DFT results

With HSE06, we obtain for CdSiBi2 [I-42d] a calculated band gap of 0.0 eV.

Calculations on LiSnN [No. 186] with DD-r2SCANH yield a calculated band gap of 1.6 eV.

Calculations on Sr2AgIn3 [No. 8] with LDA yield a calculated band gap of 0.0 eV.

Calculations on InAl3P2As2 [R3m] with HSE06 yield a calculated band gap of 2.0 eV.

With PBEsol, we obtain for Ti2CuAs4 [No. 115] a calculated band gap of 0.0 eV.

With M11-L, we obtain for K4CdAs2 [No. 166] (with the lattice vectors of K4CdP2) a calculated band gap of 0.9 eV.

Calculations on Ni2CuGa [I4/mmm] with MS2 yield a calculated band gap of 0.0 eV.

Calculations on AuGa [No. 141] with MS2 yield a calculated band gap of 0.0 eV. Measurements on AuGa (B31) find a band gap of 0 eV (a metal, no gap).

With HSE06, we obtain for In3GaSbAs3 [R3m] a calculated band gap of 0.3 eV.

Calculations on Y5InN6 [P2/m] (+0.8% biaxial strain in the (010) plane) with evGW0@r2SCAN yield a calculated band gap of 1.3 eV.

Calculations on 1T-HfS2 [P-3m1] (at 4 GPa) with evGW0@PBEsol yield a calculated band gap of 1.6 eV. As measured, HfS2 (P-3m1) at ambient pressure has a band gap of 1.96 eV.

With M06-SX, we obtain for Mg3CdSe2Te2 [R3m] a calculated band gap of 2.2 eV.